{"formula": "Ga atom occupying an Ti site in amorphous Ru₅₀Ti₅₀", "case": "site-averaged", "xc": "RPBE on r2SCAN geometries", "remark": "the same calculation in r2SCAN missed its lab check; a learned potential made the glass; only 1 site gave a value; sites were chosen for an easy hop of the host's atom", "activation energy of the vacancy hop relative to that of Ti itself (difference in barriers minus vacancy binding) [eV]": -0.15}
{"formula": "Be atom occupying an Ti site in amorphous TiB₂", "case": "site-averaged", "xc": "r²SCAN", "remark": "not checked against measurements; a learned potential made the glass; some hops differ from the host atom's; some hops end in hardly any well; sites were chosen for an easy hop of the host's atom", "activation energy of the vacancy hop relative to that of Ti itself (difference in barriers minus vacancy binding) [eV]": -1.30}